MoC₂ [P321], spin polarization neglected | r2SCAN | volume 8.9 A^3/atom
Li5AsO [Pna21] | r2SCAN+rVV10 | volume 12.7 A^3/atom
phosphenic fluoride (PO₂F) [P2₁2₁2₁] | r2SCAN+rVV10 | volume 12.1 A^3/atom
Co₂ZnGa [I4/mmm] | r2SCAN | volume 11.7 A^3/atom
Ni₃Pd₁₁Sb₂ [C2/m] | r2SCAN | volume 14.7 A^3/atom
LaV₂Ag [Pmma] | r2SCAN | volume 21.3 A^3/atom
Au₂CSe [Cmcm] | r2SCAN+rVV10 | volume 17.4 A^3/atom
Cu₄TaO₄ [C222₁] | r2SCAN | volume 12.7 A^3/atom
AuNbSbTe4 [Amm2] | r2SCAN+rVV10 | volume 28.8 A^3/atom
TiTa₃N₆ [P6̄m2] | r2SCAN | volume 13.9 A^3/atom
TiSn₂As₄ [P3m1] | r2SCAN+rVV10 | volume 21.7 A^3/atom
Ti₅Mn₄ [P3̄m1] | r2SCAN | volume 14.8 A^3/atom
Sr₃VO₅ [I4̄2d] | r2SCAN+U | volume 14.3 A^3/atom
WMoN₄ [P6̄m2] | r2SCAN | volume 9.5 A^3/atom
W₅Si₂ [Cmmm] | r2SCAN | volume 14.8 A^3/atom
Fe₃B₅ [P2₁/m] | r2SCAN | volume 7.7 A^3/atom
ZnScO2 [P-6m2] | r2SCAN | volume 13.9 A^3/atom
ZnGeC [P3̄] | r2SCAN | volume 16.3 A^3/atom
CoSn₂O₆ [P3̄m1] | r2SCAN+U+rVV10 | volume 11.9 A^3/atom
Sr₂Al₂O₅ [P2₁/c] | r2SCAN | volume 13.7 A^3/atom
Ga₂NbO₅ [Pca2₁] | r2SCAN | volume 11.7 A^3/atom
RuWO₅ [C2/m] | r2SCAN+rVV10 | volume 14.1 A^3/atom
Nb4Cu3 [P6/mmm] | r2SCAN | volume 15.2 A^3/atom
La₂CoGa₆ [Fm3̄m] | r2SCAN | volume 19.5 A^3/atom